According to PBEsol+DMFT, V2PdAuS4 in P312, #149 (uniaxial strain ε = -0.5% along [0001]) has a theoretical band gap of 0.0 eV.

According to HSE06, Bi2TeO6 in Cmce, #64 (under an applied pressure of 9 GPa) has a theoretical band gap of 3.0 eV.

According to sX-LDA, C4H5N3O2 in P1, #1 (under an applied pressure of 8 GPa) has a theoretical band gap of 2.3 eV.

At the PBEsol level, Ba3SrRh2O9 in P-3m1, #164 (under an applied pressure of 3 GPa) shows a theoretical band gap of 0.0 eV.

According to HSE06, strontium peroxide (SrO2) in I4/mmm, #139 (uniaxial strain ε = +1% along [100]) has a theoretical band gap of 4.5 eV.

At the B1WC level, H3CdSBr3 in P1 shows a theoretical band gap of 3.5 eV.

According to HSE06, barium tungstate (BaWO4) in Cmcm, #63 has a theoretical band gap of 3.4 eV.

According to TASK, SrNiCuZn in R3m, #160 has a theoretical band gap of 0.0 eV.

At the AM05 level, Sr2PdLi in P4/mmm, #123 shows a theoretical band gap of 0.0 eV.

According to HSE06, SrAu2GaAl in I-4m2, #119 (using the SrPt2GaAl cell parameters) has a theoretical band gap of 0.0 eV.

At the PBEsol+D3(BJ) level, C14H14Cl2CdN2O in P-1, #2 shows a theoretical band gap of 2.1 eV.

At the r2SCAN level, cadmium selenide (CdSe) in Fm-3m, #225 (under +3.6% shear between [110] and [001]) shows a theoretical band gap of 0.0 eV. Measurements on unstrained CdSe (P63mc) find a band gap of 1.7 eV (300 K).

At the HSE06 level, cupric oxide (CuO) in P63mc, #186 shows a theoretical band gap of 0.0 eV.

According to evGW0@r2SCAN, Cd2Zn2Se3Te in C2, #5 has a theoretical band gap of 1.8 eV.

At the HSE06 level, Ti2W10Al3Cu in Fmm2, #42 ((001)-plane biaxial strain: +4.5%, cell clamped out of plane) shows a theoretical band gap of 0.0 eV.

According to HSE06, MnCo5Tl6 in Cmmm (-1% biaxial strain in the (001) plane) has a theoretical band gap of 0.0 eV.

At the HSE06 level, LaAgS in P4/nmm, #129 shows a theoretical band gap of 0.0 eV.

According to vdW-DF2, CoRuP2 in P21/m, #11 (uniaxial strain ε = +0.5% along [010]) has a theoretical band gap of 0.0 eV.

According to r2SCAN, Sc2Mn4SiGeC2 in Amm2, #38 (under +6.75% shear between [100] and [001]) has a theoretical band gap of 0.0 eV.

According to PBEsol, MgVN2 in R-3m (no spin) has a theoretical band gap of 0.0 eV.

At the HSE06 level, Ru2NiAl2 in I4mm, #107 (uniaxial strain ε = +2.4% along [001]) shows a theoretical band gap of 0.0 eV.

At the GW (G₀W₀@r2SCAN) level, Sr2PdH4 in I4/mmm, #139 shows a theoretical band gap of 1.2 eV.

According to evGW0@r2SCAN, coesite (silica) has a theoretical band gap of 9.2 eV. Experiment gives SiO2 (quartz, P3121) a band gap of 9.0 eV (approximate).

At the PBEsol+DMFT level, AgCu2VSe4 in P-42m, #111 shows a theoretical band gap of 0.7 eV.